{"compound": "amorphous gallium-zinc oxide (2:1 Ga:Zn)", "system": "O atom (bonded to 2 Ga and 1 Zn; 2.78 Å from the defect) at interstitial H (charge -1; as a hydroxyl; nearest metals Ga at 2.5 Å, Zn at 2.6 Å, Ga at 2.7 Å, Zn at 2.7 Å and Zn at 2.9 Å)", "method": "r²SCAN", "remark": "not checked against measurements; a learned potential made the glass; metals trap two of the electrons; includes a lasting rearrangement of the glass; without the cell's charged background, about 0.2 eV higher per unit of positive charge; with the core hole its sign may differ", "initial-state O 1s core-level binding energy shift relative to the O average in the defect-free film [eV]": -0.22, "initial-state ΔBE(O 1s) vs. the same atom without the defect [eV]": -0.32}
{"compound": "amorphous indium-zinc oxide (2:1 In:Zn)", "system": "O atom (bonded to 3 In and 1 Zn; 2.80 Å from the defect) at interstitial H (charge +1; as a hydroxyl; nearest metals Zn at 2.4 Å, Zn at 2.5 Å, Zn at 2.5 Å, In at 2.8 Å and Zn at 2.9 Å)", "method": "r²SCAN", "remark": "not checked against measurements; a learned potential made the glass; without the cell's charged background, about 0.2 eV higher per unit of positive charge; with the core hole its sign may differ", "initial-state O 1s core-level binding energy shift relative to the O average in the defect-free film [eV]": 0.29, "initial-state ΔBE(O 1s) vs. the same atom without the defect [eV]": 0.02}
{"compound": "amorphous indium-zinc oxide (5:1 In:Zn)", "system": "O atom (bonded to 3 In and 1 Zn; 3.42 Å from the defect) at an O vacancy (charge 0; the missing O was bonded to 3 In; nearest metals In at 1.6 Å, In at 1.7 Å, In at 2.0 Å and In at 3.8 Å)", "method": "r²SCAN", "remark": "not checked against measurements; a learned potential made the glass; with the core hole its sign may differ", "initial-state O 1s core-level binding energy shift relative to the O average in the defect-free film [eV]": 0.62, "initial-state ΔBE(O 1s) vs. the same atom without the defect [eV]": -0.06}
{"compound": "Ga2O3 in the amorphous phase", "system": "O atom (bonded to 3 Ga; 2.59 Å from the defect) at interstitial H (charge +1; as a hydroxyl; nearest metals Ga at 2.5 Å, Ga at 2.5 Å, Ga at 2.7 Å, Ga at 2.9 Å and Ga at 3.1 Å)", "method": "r²SCAN", "remark": "not checked against measurements; a learned potential made the glass; without the cell's charged background, about 0.2 eV higher per unit of positive charge; with the core hole its sign may differ", "initial-state O 1s core-level binding energy shift relative to the O average in the defect-free film [eV]": -0.21, "initial-state ΔBE(O 1s) vs. the same atom without the defect [eV]": -0.16}